{"compound": "Zn2MnWN4", "space_group": "I-42m", "method": "DFT-r2SCAN", "remark": "without LO-TO splitting", "maximum zone-center phonon frequency (no LO-TO splitting) [cm-1]": 868}
{"compound": "HgV2(P2O7)2", "space_group": "P-1", "method": "r2SCAN+U", "P–O nearest-neighbor distance [Å]": 1.49, "V–O nearest-neighbor distance [Å]": 1.94, "Hg–O nearest-neighbor distance [Å]": 2.09}
{"compound": "Sb6O5F8", "space_group": "P1", "method": "r2SCAN+rVV10 and r2SCAN", "remark": "signs depend on the cell's orientation", "piezoelectric polarisation per unit strain, e11 [C/m²]": -1.00, "piezoelectric polarisation per unit strain, e12 [C/m²]": -0.33, "piezoelectric polarisation per unit strain, e13 [C/m²]": -0.30, "piezoelectric polarisation per unit strain, e14 [C/m²]": -0.15, "piezoelectric polarisation per unit strain, e15 [C/m²]": -0.52, "piezoelectric polarisation per unit strain, e16 [C/m²]": -0.01}
{"compound": "Pd3TlH", "space_group": "Pm-3m", "method": "DFT-r2SCAN", "one-dimensional rms displacement of Pd atoms at 298 K [Å]": 0.087, "one-dimensional rms displacement of Tl atoms at 298 K [Å]": 0.081, "one-dimensional rms displacement of H atoms at 298 K [Å]": 0.237}
{"compound": "MnC6O2N6H8", "space_group": "C2/m", "method": "r2SCAN+rVV10", "remark": "has imaginary modes; without LO-TO splitting", "maximum zone-center phonon frequency (no LO-TO splitting) [cm-1]": 3391}
{"compound": "double perovskite Sr2YSbO6", "method": "DFT-r2SCAN", "one-dimensional rms displacement of Sr atoms at 298 K [Å]": 0.086, "one-dimensional rms displacement of Y atoms at 298 K [Å]": 0.061, "one-dimensional rms displacement of Sb atoms at 298 K [Å]": 0.052, "one-dimensional rms displacement of O atoms at 298 K [Å]": 0.089}
{"compound": "Mn2ScInO6", "space_group": "R3", "method": "r2SCAN+U", "specific heat at constant volume at 298 K [J g⁻¹ K⁻¹]": 0.530}
{"compound": "Zr6C3O2", "space_group": "C2/m", "method": "DFT-r2SCAN", "phonon energy at 50% accumulation of the 77 K electrical resistivity [meV]": 22}